{"formula": "Ca2Be19N14", "sg": "P1", "xc": "r²SCANh", "V/N [Å³ per atom]": 7.4}